{"formula": "bare (-111) surface of monoclinic HfO2", "case": "surface Hf atom (bonded to 6 O, and to O of the adsorbate; 0.9 Å below the adsorbate-free surface's top heavy atom; one of 2 alike) beside intact adsorbed CoCp(CO)2, surface coverage 0.76 nm⁻²", "xc": "r2SCAN ΔSCF on r2SCAN+rVV10 geometries", "remark": "its lab check passed, but had no case like this; less sure, as electrons probably drifted into a level that the hole pulls down; less sure for a transition metal in a compound", "Hf 4f7/2 chemical shift referenced to the substrate's own Hf 4f7/2 line [eV]": 0.03, "final-state (screening) contribution to the Hf 4f7/2 binding energy shift from the substrate line [eV]": 0.02}
{"formula": "hydroxyl-covered (0001) face of alpha-Al2O3 with 15.3 bridged OH groups/nm²", "case": "band of the O-H stretch of weakly hydrogen-bonded OH bonded to two Al (the lower in wavenumber of 2 such; one mode per cell) at the reacting site before the step O-H* + O-SiMe2(NMe2)* → (O)2SiMe2* + HNMe2 (earlier: SiMe2(NMe2)2 binds at O-H and loses NMe2 as HNMe2), lateral cell size 1.4 nm²", "xc": "rev-vdW-DF2", "remark": "such values missed their lab check in r2SCAN+rVV10", "ω_harm [cm^-1]": 3722}
{"formula": "Ni_ads on free-standing monolayer penta-PdS2", "xc": "HSE06", "remark": "such sites, shapes and spins missed their lab check", "Ni Bader charge, charge state 0 [e]": 0.74, "total spin magnetisation (q = -1) [μB]": 1, "nearest-neighbour Ni–S distance in charge state -1 [Å]": 2.09, "Ni Bader charge, charge state -1 [e]": 0.50}
{"formula": "the reaction Ti(CH3CH(CH3)O)2* → Ti(CH3CH(CH3)O)* + CH3CH(CH3)O* on Si/Ti-terminated C54-TiSi2(131) (axes a < b < c)", "xc": "harmonic transition-state theory on RPBE//rev-vdW-DF2", "log₁₀ of the forward rate constant kf (s⁻¹) at 200 °C": 0.9, "log₁₀ of the forward rate constant kf (s⁻¹) at 300 °C": 3.1, "log₁₀ of the forward rate constant kf (s⁻¹) at 400 °C": 4.7, "log10 of the reverse rate constant in s⁻¹ at 300 °C, per site at unit coverages": 10.0}
{"formula": "interstitial rhodium impurity in amorphous hydrogenated silicon-rich nitride (SiN:H, 13% H)", "case": "charge state 0, averaged over the lowest-energy site in each cell", "xc": "PBEsol on r2SCAN geometries", "remark": "not checked against measurements; the glass is a bond-switching model", "dissolution energy relative to bulk Rh [eV]": 0.73, "dissolution energy with respect to a free Rh atom [eV]": -5.94}
{"formula": "sphalerite-type cadmium telluride", "case": "iodine incorporated on the tellurium sublattice (I(Te)), ground-state configuration in each charge state", "xc": "HSE06", "remark": "not checked against measurements", "defect relaxation volume in charge state +1 at EF = E_VBM [Å3]": 14.9, "V_rel (q = +1, EF = CBM) [Å3]": 28.6, "biaxial strain coefficient of the formation energy ((001) plane, tensile strain positive) in charge state +1, Fermi energy at the valence-band maximum [meV/%]": -26, "dE_f/dε (uniaxial stress ∥ [110], tensile ε > 0, q = +1, EF = E_VBM) [meV/%]": -13}
{"formula": "amorphous 1:3:6 indium-gallium-zinc oxide", "case": "H atom (neighbours Zn at 1.66 Å (which has 3 O), Zn at 1.76 Å (3 O); nearest O at 2.67 and 2.84 Å) at an O vacancy holding one H (charge 0; as H on metal; the missing O was bonded to 1 Ga and 3 Zn; nearest metals Zn at 1.8 Å, Zn at 2.0 Å, Ga at 2.2 Å, Zn at 2.5 Å and Zn at 3.2 Å)", "xc": "LAK on r2SCAN geometries", "remark": "a learned potential made the glass; this form is never the stable one in HSE06", "integrated s spin density within the atom's PAW sphere [electrons]": 0.016}
{"formula": "BiSbTe3", "sg": "P2/m", "case": "S on Te's site, an ordered alloy, on the 2n site with 1 Sb + 2 Bi neighbours at a mean 3.04 Å", "xc": "r2SCAN+rVV10 with HSE06 band edges", "remark": "this method missed its lab check", "single stable charge state of the dopant [e]": 0.00}
{"formula": "β-Si3N4(0001) surface with 6.0 NH2/nm² and 6.0 NH/nm²", "case": "one impact of a neutral 50 eV Ar atom, incident along the normal, on a line that passes 1.55 Å from H 0.1 Å above the top and 0.40 Å from H 0.8 Å below the top, slab at 0 K, depths below the host's highest atom, negative above it", "xc": "r2SCAN molecular dynamics", "remark": "one trajectory, not a mean", "projectile depth d(t = 0.8 fs) [Å]": -2.68, "projectile depth d(t = 5 fs) [Å]": -2.03, "projectile depth d(t = 9.2 fs) [Å]": -1.38, "projectile depth d(t = 13.4 fs) [Å]": -0.74, "projectile depth d(t = 17.7 fs) [Å]": -0.12, "projectile depth d(t = 20.3 fs) [Å]": 0.21}
{"formula": "indium gallium zinc oxide", "sg": "No. 160", "case": "strontium incorporated on the gallium sublattice (Sr(Ga)), modeled as ordered, q = -1 defects at 1E20/cm³, no phonon scattering by electrons or holes", "xc": "PBEsol (partly with r2SCAN force constants) + T-matrix and Boltzmann transport", "remark": "the same calculation in r2SCAN missed its lab check on dopants that give free carriers; the real, disordered material conducts heat much less well", "average phonon-defect relaxation rate 1/τ at 0.5 THz, mass mismatch only [ns⁻¹]": 0.00043, "average phonon-defect relaxation rate 1/τ at 1 THz, mass mismatch only [ns⁻¹]": 0.0071, "average phonon-defect relaxation rate 1/τ at 1.5 THz, mass mismatch only [ns⁻¹]": 0.042, "average phonon-defect relaxation rate 1/τ at 2 THz, mass mismatch only [ns⁻¹]": 0.11, "average phonon-defect relaxation rate 1/τ at 3 THz, mass mismatch only [ns⁻¹]": 0.29, "average phonon-defect relaxation rate 1/τ at 4 THz, mass mismatch only [ns⁻¹]": 3.1}
{"formula": "wurtzite gallium nitride", "sg": "No. 186", "case": "nitrogen–germanium complex (N(i)–Ge(Ga)), total magnetization (μB): 2 for q = +2, 1 for q = +1", "xc": "DD-r2SCAN + one-dimensional multiphonon theory with HSE06 coupling", "remark": "the pair isn't bound at some charges; from an extrapolated curve; other routes probably dominate; such values missed their lab check badly, and real capture can be far faster", "direct multiphonon electron capture cross-section at room temperature, charge state +2 [cm²]": 5e-20}
{"formula": "SnS-type SnGeSSe monolayer with Ge and S on top and Sn and Se on the bottom", "case": "fixed-lattice uniform reversal", "xc": "HSE06 on r2SCAN+rVV10 geometries", "remark": "not checked against measurements; not at this method's own saddle", "transition barrier between opposite polarization states [meV per 4-atom cell]": 507.41}
{"formula": "MoO2Br2* dissociation to MoOBr2* + O* on Si/Mo(110) with 10.7 Si atoms/nm²", "case": "simulation cell of 1.12 nm² in the surface plane", "xc": "harmonic transition-state theory on rev-vdW-DF2", "remark": "this method missed its lab check on clean surfaces' barriers; an adsorbed state may be short-lived; may be too fast, as any rise to the separated fragments isn't counted", "log₁₀ of the forward rate constant kf (s⁻¹) at 200 °C": 5.7, "log₁₀ of the forward rate constant kf (s⁻¹) at 300 °C": 6.9, "log₁₀ of the forward rate constant kf (s⁻¹) at 400 °C": 7.8}
{"formula": "ordered ZnSe0.25S0.75", "sg": "No. 215", "case": "gold incorporated on the zinc sublattice (Au(Zn)), chemically ordered alloy", "xc": "DD-RSH-CAM", "remark": "spin-orbit coupling matters here, and is left out; less sure for a partly filled d or f shell; this method missed its lab check", "donor level (+1/0) above Ev [eV]": 0.55, "donor ionization energy (+1/0) [eV]": 3.15, "acceptor ionization energy (0/-1) [eV]": 1.32, "acceptor level (0/-1) below Ec [eV]": 2.38}
{"formula": "amorphous 2:1:3 indium-gallium-zinc oxide", "case": "Zn atom (bonded to 4 O and 1 H; to 4 O without the defect; 1.86 Å from the defect) at an O vacancy holding one H (charge -1; as H on metal; the missing O was bonded to 2 In and 2 Zn; nearest metals In at 1.4 Å, In at 2.3 Å, Zn at 2.4 Å, Zn at 3.1 Å and Zn at 3.1 Å)", "xc": "r2SCAN", "remark": "not checked against measurements; a learned potential made the glass; it may ionize in a larger cell; metals trap two of the electrons, and in HSE06 such forms are almost never as stable as charge +1; without the cell's charged background, about 0.2 eV higher per unit of positive charge; with the core hole its sign may differ", "initial-state contribution to the Zn 1s binding energy shift from the average over Zn atoms in the defect-free film [eV]": 0.09, "Zn 1s BE shift (initial state only, same atom, defective minus pristine) [eV]": 0.17}
{"formula": "clean bixbyite Y2O3(111) surface", "case": "etch step CH3Cl(g) → CH3 (on 1 O) + Cl (on 3 Y) (CH3Cl breaking its C-Cl bond), periodic slab with a lateral area of 1.94 nm²", "xc": "rev-vdW-DF2//r2SCAN+rVV10", "remark": "not checked against measurements", "adsorption energy E_ads before reaction (negative = exothermic) [eV]": -0.83, "ΔE (separated reactants → product) [eV]": -2.94}
{"formula": "hydroxylated monoclinic ZrO2(001), with 7.5 bridging OH per nm²", "case": "band of the Zr-O stretch of OH bonded to two Zr (mixed with the bend of OH bonded to two Zr; one mode per cell) at the reacting site after the step O-H* + MoO2Cl2 → O-MoO2Cl* + HCl, 1.1 nm² cell", "xc": "r2SCAN+rVV10", "remark": "not checked against measurements; the product may have lower forms; less sure, as it couples to atoms that were held", "out-of-plane IR intensity per cell [km/mol]": 0.4}
{"formula": "4H-SiC(0001) with one H on each top Si atom, after adsorbing 3.1 HCl per nm²", "case": "reaction HCl(g) → HCl(surface, split or whole), lateral cell area of 0.98 nm²", "xc": "r2SCAN+rVV10", "remark": "this method missed its lab check on metals; a rebuilt layer, which a real surface needn't reach; on the hexagonally stacked one of this polytype's two terraces", "average reaction energy from zero to this coverage [eV]": -0.64, "mean energy of reaction for raising the coverage from 2.0 per nm² to this value [eV]": -0.72}
{"formula": "clean InP(110)", "case": "recoil ejection of P from the surface, single trajectory, 6.967 eV given to the P 0.01 Å lower than the top atom of the slab (3 P-In bonds to the surface), directed 50° off the outward normal along a random unobstructed azimuth, 1.47 nm² lateral cell, 0 K", "xc": "r2SCAN molecular dynamics", "ΔE_pot(t = 127.93 fs) [eV]": 5.06}
{"formula": "Ru(0001), with a quarter layer of O in hcp hollows (2×2)", "case": "band of the C-C stretch of CH bonded to two C and Ru (mixed with the bend of CH bonded to two C and two Ru; bend of CH bonded to two C and Ru; the 2nd highest in wavenumber of 3 such; one mode per cell) at the reacting site after the step RuCp2 → C10H9Ru* + H* (RuCp2 dissociates at a C-H bond of a ring), 1.0 nm² cell", "xc": "PBEsol", "remark": "the product may have lower forms", "average length of the stretching bonds [Å]": 1.436}
{"formula": "a single Ti adatom on Ag(111) under 1.5% of biaxial compression", "xc": "RPBE", "remark": "not checked against measurements", "lowest hopping diffusion barrier [eV]": 0.012}
{"formula": "atomic I coadsorbed with 11.6 preadsorbed F atoms per nm² on Ir(111)", "case": "simulation cell of 1.03 nm² in the surface plane", "xc": "r2SCAN+rVV10//rev-vdW-DF2", "remark": "the same calculation in rev-vdW-DF2 missed its lab check on clean surfaces", "chemisorption or physisorption energy (negative if bound) [eV]": -3.89, "E_ads − E_ads(clean surface), positive if weaker [eV]": -0.54}
{"formula": "a-TiSi2O6", "case": "reaction Si-O + H2O → Si-OH + H-O of one molecule with one Si-O bond, at one 1.61 Å bond chosen for a low-energy saddle point, where the Si under attack has 4 O neighbours and the leaving O has 1 Si and 2 Ti, its other bonds lying at 111° and 138° to this one", "xc": "transition-state theory on r2SCAN+rVV10", "remark": "not checked against measurements; a learned potential made the glass; other bonds change too; the search is unsure in glasses with a metal; the attacked bond doesn't fully break; counted from a lower form of the glass; no tunnelling or back reaction", "log₁₀ of the pseudo-first-order rate constant per bond in s⁻¹, in equilibrium with gas at 1 bar and 400 °C": 5.7, "log₁₀ of the pseudo-first-order rate constant per bond in s⁻¹, in equilibrium with gas at 1 bar and 900 °C": 5.7}
{"formula": "α-cristobalite SiO2(101) surface with 2.4 trimethylsiloxy and 2.4 OH groups per nm²", "case": "band of the symmetric Si-C stretch of CH3 bonded to Si (mixed with the symmetric Si-O stretch of O bonded to two Si; 4 modes per cell), lateral cell size 1.6 nm²", "xc": "rev-vdW-DF2", "remark": "one of several forms of this termination", "average length of the stretching bonds [Å]": 1.871}